At the ωB97X-D3(BJ) level, the transition state of the gas-phase ligand metathesis of MoO2Br2 with Al(C2H5)3 yielding MoO2(C2H5)Br and Al(C2H5)2Br (singlet-state reaction) shows a length of the developing aluminum–bromine bond of 4.39 angstrom and a Mayer bond order of the forming Al-Br bond of 0.00.
At the PBE0-D3(BJ) level, gaseous AlBr3(C2H4) shows an Al-L bond length (L bound through Br) of 2.260 angstrom, an Al-L bond length (L bound through C) of 2.521 angstrom, an IAO charge on the central Al of 0.80 e and a central-atom Al charge from Bader charge analysis of 2.33 e.